DFT results

With r2SCAN on HSE06 geometries, we obtain for a Mg–P defect pair (MgSi–PSi) in 4H-SiC [P6_3mc] (4H polytype, charge +1, spin 1, on the quasi-cubic site of Si and the quasi-cubic site of Si, about C1 symmetry, nucleus: P with 4 C at 1.75 to 1.83 Å, part of the defect, 3.79 Å from the atom with the most spin) a N↑ − N↓ in the atom's Voronoi cell of 0.001 electrons. With DD-PBE0 on HSE06 geometries, we obtain for Fe on Ga's site next to Zn on Ga's site in β-Ga2O3 [C2/m] (charge 0, spin 2, on the Ga site with 4 O at a mean 1.84 Å and the Ga site with 6 O at a mean 2.00 Å, about C1 symmetry, nucleus: Fe with 6 O at 1.75 to 2.13 Å, part of the defect and with the most spin) a N↑ − N↓ in the atom's Voronoi cell of 3.627 electrons. Calculations on a Sc–Ta defect pair (ScHf–TaHf) in HfO2 [Pca2_1] (charge -1, spin 1/2, about C1 symmetry, nucleus: Hf with 7 O at 2.01 to 2.25 Å, 3.9 Å from the atom with the most spin) with HSE06 hybrid DFT (remark: the electron may be partly the host's own) yield a N↑ − N↓ in the atom's Voronoi cell of 0.006 electrons and a Nd↑ − Nd↓ in the atom's PAW sphere of 0.005 electrons. Calculations on a F–Y defect pair (FO–YZr) in monoclinic ZrO2 (charge -1, spin 1/2, on the O site with 3 Zr at a mean 2.09 Å, about C1 symmetry, nucleus: Zr with 7 O at 2.05 to 2.29 Å, 5.71 Å from the atom with the most spin) with r2SCAN on HSE06 geometries yield a N↑ − N↓ in the atom's Voronoi cell of 0.012 electrons. With PBEsol on HSE06 geometries, we obtain for Cl on a lattice site (ClSi) in Si (charge 0, spin 1/2, about C1 symmetry, nucleus: Si with 4 Si at 2.35 to 2.36 Å, 3.63 Å from the atom with the most spin) (remark: may be spin-contaminated) a N↑ − N↓ in the atom's Voronoi cell of 0.025 electrons. Calculations on a F–Ti defect pair (FO–TiHf) in zircon-type HfSiO4 (charge 0, spin 1/2, about Cs symmetry, nucleus: Si with 4 O at 1.63 to 1.64 Å, 3.58 Å from the atom with the most spin) with HSE06 hybrid DFT yield a N↑ − N↓ in the atom's Voronoi cell of 0.001 electrons. Calculations on a Tc-on-Ti substitution (TcTi) in tetragonal TiSrO3 (charge -1, spin 1, about C2h symmetry, nucleus: Ti with 6 O at 1.87 to 2.00 Å, 3.88 Å from the atom with the most spin, mean of 2 alike) with PBEsol on HSE06 geometries (remark: some of the distortion may be the host's own) yield a N↑ − N↓ in the atom's Voronoi cell of -0.002 electrons. Calculations on a Bi-on-Si substitution (BiSi) in sinoite (Si2N2O) (charge 0, spin 1/2, about C1 symmetry, nucleus: Si with 1 O at 1.61 Å and 3 N at 1.68 to 1.75 Å, 4.83 Å from the atom with the most spin) with PBEsol on HSE06 geometries yield a N↑ − N↓ in the atom's Voronoi cell of 0.009 electrons. With DD-PBE0 on HSE06 geometries, we obtain for Y on Al's site next to Y on Al's site in wurtzite AlN [P63mc] (charge -1, spin 1/2, about Cs symmetry, nucleus: Al with 4 N at 1.86 to 1.94 Å, 3.08 Å from the atom with the most spin) a N↑ − N↓ in the atom's Voronoi cell of 0.140 electrons. Calculations on Co on Si's site in zinc-blende SiGe [F-43m] (an ordered alloy, charge 0, spin 1/2, about C3v symmetry, nucleus: Ge with 1 Co at 2.35 Å and 3 Si at 2.40 Å, 2.35 Å from the atom with the most spin) with PBEsol on HSE06 geometries (remark: another electronic state than HSE06's; may be spin-contaminated) yield a N↑ − N↓ in the atom's Voronoi cell of 0.100 electrons. Calculations on a Si-on-La substitution (SiLa) in hexagonal La2O3 [P-3m1] (charge 0, spin 1/2, about Cs symmetry, nucleus: La with 7 O at 2.37 to 2.84 Å, 3.92 Å from the atom with the most spin) with PBEsol on HSE06 geometries (remark: this charge is never the stable one; probably depends on the cell's size) yield a N↑ − N↓ in the atom's Voronoi cell of 0.050 electrons. Calculations on Zr on Al's site next to interstitial H in α-Al2O3 [R-3c] (charge -2, spin 1, about C3 symmetry, nucleus: Al with 6 O at 1.84 to 1.98 Å, 4.77 Å from the atom with the most spin, mean of 3 alike) with HSE06 hybrid DFT yield a N↑ − N↓ in the atom's Voronoi cell of 0.002 electrons, a l = 0 projected spin population in the atom's PAW sphere of 0.001 electrons and a p contribution to the site's PAW-sphere spin magnetisation of 0.001 electrons. With DD-PBE0 on HSE06 geometries, we obtain for a N–Ta defect pair (NO–TaHf) in ordered Hf0.5Zr0.5O2 [Pc] (polar orthorhombic phase, Hf and Zr in alternate (001) planes, charge -1, spin 1/2, on the O site with 2 Hf and 2 Zr at a mean 2.19 Å, about C1 symmetry, nucleus: Ta with 1 N at 2.03 Å and 6 O at 2.06 to 2.35 Å, part of the defect and with the most spin) a N↑ − N↓ in the atom's Voronoi cell of 0.634 electrons. With DD-PBE0 on HSE06 geometries, we obtain for a Rh-on-Ga substitution (RhGa) in GaN (charge -1, spin 3/2, about C3v symmetry, nucleus: Ga with 4 N at 1.93 to 1.95 Å, 6.38 Å from the atom with the most spin, mean of 6 alike) a N↑ − N↓ in the atom's Voronoi cell of 0.001 electrons. With DD-PBE0 on HSE06 geometries, we obtain for Zn at an interstitial site (Zn_{i}) in Ge (at the measured lattice, charge +1, spin 1/2, about Td symmetry, nucleus: Ge with 4 Ge at 2.44 to 2.45 Å, 5.02 Å from the atom with the most spin, mean of 4 alike) (remark: probably depends on the cell's size) a N↑ − N↓ in the atom's Voronoi cell of 0.050 electrons. With HSE06 hybrid DFT, we obtain for Ga on P's site in zinc-blende InP [F-43m] (charge 0, spin 1, about C3v symmetry, nucleus: In with 3 P at 2.54 to 2.57 Å and 1 Ga at 2.69 Å, 2.69 Å from the atom with the most spin, mean of 3 alike) (remark: the ground state is unsure) a N↑ − N↓ in the atom's Voronoi cell of 0.183 electrons, a l = 0 projected spin population in the atom's PAW sphere of 0.029 electrons, a p contribution to the site's PAW-sphere spin magnetisation of 0.154 electrons and a Nd↑ − Nd↓ in the atom's PAW sphere of 0.021 electrons. Calculations on a Zr-on-Y substitution (ZrY) in C-type Y2O3 (charge 0, spin 1/2, on the Y site with 6 O at a mean 2.28 Å, about C3 symmetry, nucleus: Zr with 6 O at 2.17 to 2.25 Å, part of the defect and with the most spin) with HSE06 hybrid DFT yield a N↑ − N↓ in the atom's Voronoi cell of 0.472 electrons, a l = 0 projected spin population in the atom's PAW sphere of 0.048 electrons and a Nd↑ − Nd↓ in the atom's PAW sphere of 0.289 electrons. Calculations on a N–N defect pair (NO–NO) in tetragonal rutile SnO2 (charge -1, spin 1/2, about Cs symmetry, nucleus: Sn with 5 O at 2.04 to 2.09 Å and 1 N at 2.10 Å, 2.1 Å from the atom with the most spin) with HSE06 hybrid DFT yield a N↑ − N↓ in the atom's Voronoi cell of -0.005 electrons, a l = 0 projected spin population in the atom's PAW sphere of -0.007 electrons, a p contribution to the site's PAW-sphere spin magnetisation of -0.008 electrons, a Nd↑ − Nd↓ in the atom's PAW sphere of 0.002 electrons and a f-orbital spin population in the atom's PAW sphere of 0.003 electrons. With r2SCAN on HSE06 geometries, we obtain for Zr on a lattice site (ZrC) in C [Fd-3m] (charge +1, spin 1/2, about Cs symmetry, nucleus: C with 4 C at 1.48 to 1.57 Å, 3.28 Å from the atom with the most spin, mean of 2 alike) a N↑ − N↓ in the atom's Voronoi cell of 0.006 electrons. With DD-PBE0 on HSE06 geometries, we obtain for a C–Li defect pair (C_{O}–Li_{i}) in quartz (SiO2) [P3_221] (charge 0, spin 1/2, about C1 symmetry, nucleus: Si with 3 O at 1.60 to 1.66 Å and 1 C at 1.86 Å, part of the defect, 1.86 Å from the atom with the most spin) a N↑ − N↓ in the atom's Voronoi cell of 0.013 electrons. With PBEsol on HSE06 geometries, we obtain for a Mg–vacancy defect pair (MgGa–VP) in GaP (charge -3, spin 1/2, about Cs symmetry, nucleus: Ga with 3 P at 2.42 to 2.51 Å and 1 Mg at 2.95 Å, with the most spin, mean of 2 alike) a N↑ − N↓ in the atom's Voronoi cell of 0.183 electrons. With PBEsol on HSE06 geometries, we obtain for an Os-on-Ti substitution (OsTi) in rutile TiO2 [P4_2/mnm] (charge 0, spin 1, about D2h symmetry, nucleus: Ti with 6 O at 1.92 to 1.97 Å, 3.59 Å from the atom with the most spin, mean of 4 alike) a N↑ − N↓ in the atom's Voronoi cell of 0.009 electrons.